DFT results

| formula | case | theory | remark | initial-state O 1s core-level binding energy shift relative to the O average in the defect-free film [eV] | initial-state O 1s core-level binding energy shift relative to the same atom in the defect-free structure [eV] |
|---|---|---|---|---|---|
| non-crystalline In–Ga–Zn oxide with [In]:[Ga]:[Zn] = 4:1:1 | O atom (bonded to 3 In and 1 Zn; 3.30 Å from the defect) at an O vacancy holding two H (charge 0; as two H on metals; the missing O was bonded to 3 In and 1 Ga; nearest metals In at 2.2 Å, In at 2.2 Å, In at 2.2 Å, Ga at 2.3 Å and In at 3.1 Å) | r2SCAN | not checked against measurements; a learned potential made the glass; with the core hole its sign may differ | -0.23 | 0.05 |
| amorphous Ga2O3 | O atom (bonded to 3 Ga; 2.82 Å from the defect) at an O vacancy (charge 0; the missing O was bonded to 3 Ga; nearest metals Ga at 1.5 Å, Ga at 1.7 Å, Ga at 2.0 Å, Ga at 2.8 Å and Ga at 3.1 Å) | r2SCAN | not checked against measurements; a learned potential made the glass; with the core hole its sign may differ | -0.46 | 0.07 |
| a-InZnO (In:Zn = 1:1) | O atom (bonded to 3 In and 1 Zn; 2.80 Å from the defect) at an O vacancy (charge 0; the missing O was bonded to 2 In and 2 Zn; nearest metals Zn at 1.6 Å, In at 2.0 Å, Zn at 2.1 Å, In at 2.3 Å and Zn at 3.4 Å) | r2SCAN | not checked against measurements; a learned potential made the glass; it may ionize in a larger cell; with the core hole its sign may differ | -0.21 | 0.15 |
| amorphous InGaZnO4 of low density (5.53 g/cm³) | O atom (bonded to 3 In; 2.63 Å from the defect) at an O vacancy holding one H (charge -1; as H on metal; the missing O was bonded to 2 In and 1 Zn; nearest metals Zn at 1.7 Å, In at 1.7 Å, In at 2.3 Å, Zn at 3.2 Å and In at 3.3 Å) | r2SCAN | not checked against measurements; a learned potential made the glass; metals trap two of the electrons, and in HSE06 such forms are almost never as stable as charge +1; without the cell's charged background, about 0.2 eV higher per unit of positive charge; with the core hole its sign may differ | -0.23 | 0.07 |